Simulation summary

Calculations on the (010) surface of TiMoCo [Ima2] (8.8 Å film) with DFT (PBEsol) yield a work function of 3.76 eV.
Calculations on a 2D sheet of As₂Se₃ [C2/m] (1 ML) with PET-OMAD-S+D3(BJ) (machine-learned potential) yield a formation energy of 0.04 eV/atom.
Calculations on a neutral fluorine vacancy (VF) (next to 6 Cs) in Cs₃RbF₄ [Pm3̄m] (supercell size: 32 atoms) with HSE03 yield a theoretical widest gap near the Fermi level of 5.897 eV, a theoretical gap between filled and empty levels of 0.425 eV, a net spin moment of the cell of 1 μB and a largest spin moment on one atom of 0.021 μB.
With HSE06 hybrid DFT, we obtain for a neutral germanium interstitial (Geᵢ) in SiGe [P3m1] (supercell size: 32 atoms) a theoretical gap between filled and empty levels of 0.000 eV.
With r2SCAN meta-GGA, we obtain for a neutral silicon vacancy (VSi) in Pd₂Si [Pnma] (supercell size: 24 atoms) a density of states within about 0.4 eV of the Fermi level of 0.270 states/eV per atom.
Calculations on the (110) face of EuO [Fm3̄m] (slab thickness = 8.8 Å) with DFT (PBEsol) yield a theoretical band gap of 0.00 eV. Experiment gives bulk EuO (Fm-3m) a band gap of 1.12 eV (between 4f and 5d states).
Calculations on the (100) face of Ga₄AlP₅ [I4̄] (slab thickness = 13.1 Å) with DFT (PBE) yield a surface energy of 1.12 J/m2.
Calculations on VAg3 [Pm-3m] with DFT (PBE) (remark: without LO-TO splitting) yield a highest zone-center phonon of 181 cm-1.